Calculated properties

crystal & theory & shortest distance to an Rh atom at the transition state of the lowest-barrier hop [Å] & height above the topmost atom of the clean surface at the saddle point of the lowest-barrier hop [Å] & q$_{Bader}$ at the saddle point of the easiest hop [e] & absolute Hirshfeld spin moment of the adatom at the saddle point of the easiest hop [Bohr magnetons] \\
\hline
single manganese adatom on rhodium (111) subjected to 3% in-plane biaxial compression & DFT (PBEsol) & 2.38 & 1.96 & 0.65 & 4.23 \\